At the PBEsol level, F diffusion along the coincidence interface of Cu(111) with Ru(0001) (13:12 coincidence cell, rotation angle 16.1°, Ru strained by -2.7% and -2.7%) (remark: the same calculation in r2SCAN missed its lab check; an idealized interface) shows a substitutional fluorine energy relative to the most stable fluorine state there of 0.00 eV, a substitutional fluorine–copper vacancy pair energy relative to the most stable fluorine state there of 0.60 eV and an E(F_i) − E(most stable F state there) of 0.87 eV.

According to PBEsol, F diffusion in bulk hcp Ru (remark: the same calculation in r2SCAN missed its lab check) has a substitutional fluorine energy relative to the most stable fluorine state there of 0.00 eV and an E(F_i) − E(most stable F state there) of 1.48 eV.

According to RPBE, F GB diffusion, Σ5 (001) twist boundary in fcc Rh (remark: the same calculation in r2SCAN missed its lab check) has a substitutional fluorine energy relative to the most stable fluorine state there of 0.00 eV, a substitutional fluorine–rhodium vacancy pair energy relative to the most stable fluorine state there of 0.56 eV and an E(F_i) − E(most stable F state there) of 0.58 eV.

At the RPBE level, F diffusion along the coincidence interface of Rh(111) with TiN(001) (matched at 16:11 surface cells, rotated by 4.3°, TiN strained by 2.4% and -0.8%) (remark: the same calculation in r2SCAN missed its lab check; an idealized interface) shows a substitutional fluorine energy relative to the most stable fluorine state there of 0.00 eV, a substitutional fluorine–rhodium vacancy pair energy relative to the most stable fluorine state there of 0.45 eV and an E(F_i) − E(most stable F state there) of 1.32 eV.